Formula; Space group; System; Method; Remark; Result
CoPtO2; R-3m; -; RPBE + Boltzmann transport; the same calculation in r2SCAN missed its lab check; "electrical resistivity due to phonon scattering at 373 K, current along a 4.10 μΩ·cm; c-axis phonon-limited resistivity at 373 K 939 μΩ·cm; average electrical resistivity over crystal directions at 373 K, phonon scattering only 6.14 μΩ·cm"
Lu2Ni2In; Cmmm; with the a axis shorter than b; RPBE + Boltzmann transport; the same calculation in r2SCAN missed its lab check; "electrical resistivity due to phonon scattering at 373 K, current along a 14.4 μΩ·cm; ρph along the b axis at 373 K 40.9 μΩ·cm; c-axis phonon-limited resistivity at 373 K 17.0 μΩ·cm; average electrical resistivity over crystal directions at 373 K, phonon scattering only 19.6 μΩ·cm"
Lu2Ni2Al; Immm; -; PBEsol + Boltzmann transport; the same calculation in r2SCAN missed its lab check; "electrical resistivity due to phonon scattering at 373 K, current along a 15.1 μΩ·cm; ρph along the b axis at 373 K 55.6 μΩ·cm; c-axis phonon-limited resistivity at 373 K 31.4 μΩ·cm; average electrical resistivity over crystal directions at 373 K, phonon scattering only 25.9 μΩ·cm"